Computed values

[binary-encounter-Bethe (BEB) theory on Hartree-Fock orbitals with an ωB97M-V threshold] gaseous SnClI, name: chloroiodotin (remark: not checked against measurements): Maxwellian-averaged ionization rate coefficient at an electron temperature of 2 eV = 6.2e-16 m³/s, Maxwellian-averaged ionization rate coefficient at an electron temperature of 3 eV = 4.5e-15 m³/s, Maxwellian-averaged ionization rate coefficient at an electron temperature of 5 eV = 2.5e-14 m³/s, Maxwellian-averaged ionization rate coefficient at an electron temperature of 10 eV = 1.1e-13 m³/s
[PBE0-D3(BJ)] gas-phase reaction InCl3(OH2) → InCl3 + H2O (remark: this method missed its lab check): reaction enthalpy for bond cleavage at 298 K = 75.3 kJ mol⁻¹, ΔS of reaction at T = 298 K and p = 1 bar = 121 J/(mol K)
[rev-vdW-DF2//r2SCAN+rVV10] clean tungsten (110) surface, MoF6 adsorbed on a full inhibitor layer of trimethoxy(propyl)silane (bound by Si(nPr)(OMe)3 → SiC5H13O2* + CH2O* + ½ H2; 2.0 per nm²), less one molecule per cell,, simulation cell cross-section 1.48 nm² (remark: not checked against measurements; the reference layer relaxed to a lower form): molecular adsorption energy (negative if bound) = -3.26 eV
[harmonic transition-state theory on rev-vdW-DF2] dissociation step CNH(ad) → NH(ad) + C(ad) on a C54-TiSi₂(131) slab terminated by Si and Ti atoms (lattice constants a < b < c) (remark: this method missed its lab check on barriers): log10 of the forward rate constant in s⁻¹ at 200 °C = 0.9, log10 of the forward rate constant in s⁻¹ at 300 °C = 3.1, log10 of the forward rate constant in s⁻¹ at 400 °C = 4.7
[B2GP-PLYP-D3(BJ)//ωB97X-D3(BJ)] gas-phase dissociation Ru(dmbd)(CO)3 → Ru(CO)3 + dmbd, dmbd: 2,3-dimethylbutadiene (remark: not checked against measurements): bond dissociation energy at 0 K = 3.06 eV
[r2SCAN ΔSCF] wurtzite zinc oxide (space group P6₃mc), substitutional Pb impurity at the Zn site, charge +2, atom: Zn with 4 O at 1.93 to 2.07 Å, 3.3 Å from the defect (remark: such values missed their lab check, which had only other elements): EB(Zn 2p) − EB(Zn 2p, perfect crystal) = 0.96 eV, initial-state component of the zinc 2p XPS chemical shift, referenced to the defect-free host = 1.05 eV, ΔEB(Zn 2p) due to final-state effects (vs. the pristine host) = -0.09 eV
[r2SCAN on HSE06 geometries] monoclinic hafnium oxide, interstitial Ru atom, charge -1, spin 1/2, about C1 symmetry, nucleus: O with 3 Hf at 2.06 to 2.14 Å, 2.83 Å from the atom with the most spin (remark: this charge is never the stable one): nuclear quadrupole coupling constant of ¹⁷O = 0.91 MHz, net unpaired spin inside the atomic Voronoi polyhedron = 0.031 electrons
[scalar-relativistic r2SCAN] an isolated pair of neutral Cr and Xe atoms, lowest electronic state found, relative to the separate atoms (remark: not checked against measurements): interaction potential at an internuclear distance of 1.3 Å = 54.55 eV, interaction potential at an internuclear distance of 1.4 Å = 37.23 eV, interaction potential at an internuclear distance of 1.5 Å = 25.67 eV, interaction potential at an internuclear distance of 1.6 Å = 17.84 eV, interaction potential at an internuclear distance of 1.8 Å = 8.810 eV, interaction potential at an internuclear distance of 2 Å = 4.271 eV